Computed values

Crystal	Space group	Case	Functional	Remark	Result
In5AlN6	R3	-3.6% (0001) biaxial strain	GFN1-xTB (tight binding)	-	E_strain 20.16 meV/atom; average in-plane normal stress (+ tensile, − compressive) -5.656 GPa
Sr2TiSnO6	P4/m	-0.75% (110) biaxial strain	rigid-ion Morse (force field)	doubtful	E_strain 1.320 meV/atom; average in-plane normal stress (+ tensile, − compressive) -2.242 GPa
HfSSe	P3m1	+1.5% shear, axes [1-100] and [11-20]	PET-MAD-S 1.6+D3(BJ) (machine-learned potential)	-	E_strain 0.871 meV/atom; stress in shear 0.779 GPa
CoAg3	P-6m2	-1% biaxial strain in the (0001) plane	EAM (force field)	-	E_strain 2.294 meV/atom; average in-plane normal stress (+ tensile, − compressive) -2.421 GPa
TaMo	Pm-3m	+3.6% shear strain between [001] and [110]	rSCAN	doubtful	E_strain 3.544 meV/atom
alpha-cristobalite germania	-	-1.6% (001) biaxial strain	PET-MAD-S 1.6 (machine-learned potential)	-	E_strain 1.025 meV/atom; average in-plane normal stress (+ tensile, − compressive) -0.714 GPa
NaYF4	R-3m	+1.5% uniaxial strain along [0001], other dimensions held	DFT-PBE	-	E_strain 0.374 meV/atom; uniaxial tensile stress (negative in compression) 0.896 GPa
Fe3CoPt3Ni5	Pmm2	+2% (001) biaxial strain	EAM (force field)	-	E_strain 2.931 meV/atom; average in-plane normal stress (+ tensile, − compressive) 1.823 GPa